DFT results

| crystal | symmetry | system | theory | result |
|---|---|---|---|---|
| Ag2 Na3 Pt1 Sn3 | P-62m, No. 189 | spin polarisation off | r²SCAN | ρ 6.98 g cm⁻³; cohesive energy of the solid 2.98 eV per atom; DOS at the Fermi level 0.281 per eV per atom |
| Be1 Cu2 Ge1 S4 | I-42m, No. 121 | - | r²SCAN | ρ 4.08 g cm⁻³; energy relative to the most stable decomposition products 26 meV per atom; cohesive energy of the solid 4.00 eV per atom |